Calculated properties

Q: What does RPBE ΔSCF on r2SCAN+rVV10 geometries give for a surface Co atom (bonded to H and 7 Si; 0.5 Å below the adsorbate-free surface's top heavy atom) beside reacted SiHMe3 (split into C3H9Si (on Co) and H (on Co and Si)) on adsorbate-free (111) surface of CoSi2 with Si/Co/Si as its top three atomic layers (coverage 0.91 per nm²) (remark: its lab check passed, but had no case like this; other products may be lower)?
A: The Co 2p3/2 core-level shift with respect to the substrate line is -0.11 eV.

Q: What does RPBE ΔSCF on r2SCAN+rVV10 geometries give for a surface Co atom (bonded to 9 Co, and to Cl and Hf of the adsorbate; 0.1 Å above the adsorbate-free surface's top heavy atom) beside the adsorbed product of the step HfCl4 → HfCl3* + Cl* on clean Co(0001) surface (coverage 1.19 per nm²) (remark: its lab check passed, but had no case like this; the product may have lower forms; about the mean of a spin-split line)?
A: The Co 2p3/2 core-level shift with respect to the substrate line is -0.17 eV.

Q: What does PBEsol ΔSCF on r2SCAN+rVV10 geometries give for a Co atom (in C10H10Co2O4; bonded to 5 C and Co) of reacted dicobalt hexacarbonyl tert-butylacetylene (split into C10H10Co2O4 (on Ir), CO (on Ir and O) and CO2 (with O from the slab, with no bond to the surface)) on Ir(111) with a quarter monolayer of O adsorbed at fcc hollows in a (2×2) pattern (coverage 0.98 per nm²) (remark: not checked against measurements; other products may be lower; less sure for a transition metal in a compound)?
A: The core-level Co 2p3/2 binding-energy shift (relative to Co bonded to 5 C and Co in gaseous CCTBA, after adding the adsorbate-free surface's work function) is -2.10 eV.

Task: estimate the r2SCAN ΔSCF on r2SCAN+rVV10 geometries result for a Co atom (in C5H5Co; bonded to 5 C, and to 4 Mo of the surface) of the adsorbed product of the step Co(C5H5)(CO)* → Co(C5H5)* + CO* (earlier: CoCp(CO)2 dissociates at its bond to CO) on clean Mo(110) surface (coverage 0.89 per nm²) (remark: not checked against measurements; the product may have lower forms; less sure for a transition metal in a compound).
Answer: core-level Co 2p3/2 binding-energy shift (relative to Co bonded to 7 C in gaseous CoCp(CO)2, after adding the adsorbate-free surface's work function) -3.25 eV, initial-state part of the Co 2p3/2 shift (relative to Co bonded to 7 C in gaseous CoCp(CO)2, after adding the adsorbate-free surface's work function) 0.00 eV and final-state (screening) part of the Co 2p3/2 shift (relative to Co bonded to 7 C in gaseous CoCp(CO)2, after adding the adsorbate-free surface's work function) -3.25 eV

Task: estimate the RPBE ΔSCF on r2SCAN+rVV10 geometries result for a Co atom (in C6H5CoO; bonded to 6 C, and to 2 Rh of the surface) of the adsorbed product of the step CoCp(CO)2 → Co(C5H5)(CO)* + CO* on clean Rh(111) surface (coverage 1.01 per nm²) (remark: not checked against measurements; the product may have lower forms; less sure for a transition metal in a compound).
Answer: core-level Co 2p3/2 binding-energy shift (relative to Co bonded to 7 C in gaseous CoCp(CO)2, after adding the adsorbate-free surface's work function) -2.64 eV

Task: estimate the PBEsol ΔSCF on r2SCAN+rVV10 geometries result for a Co atom (bonded to 5 C and Co) of intact adsorbed dicobalt hexacarbonyl tert-butylacetylene on bare RuAl (110) substrate (coverage 1.00 per nm²) (remark: not checked against measurements; at best metastable, as a reacted form is lower; less sure for a transition metal in a compound).
Answer: core-level Co 2p3/2 binding-energy shift (relative to Co bonded to 5 C and Co in gaseous CCTBA, after adding the adsorbate-free surface's work function) -2.01 eV

Q: What does PBEsol ΔSCF on r2SCAN+rVV10 geometries give for a Co atom (in C6H5CoO; bonded to 6 C, and to 3 Ru of the surface) of reacted CoCp(CO)2 (split into C6H5CoO (on Ru) and CO (on Ru)) on clean Ru(0001) surface (coverage 0.99 per nm²) (remark: not checked against measurements; other products may be lower; less sure for a transition metal in a compound)?
A: The core-level Co 2p3/2 binding-energy shift (relative to Co bonded to 7 C in gaseous CoCp(CO)2, after adding the adsorbate-free surface's work function) is -2.46 eV.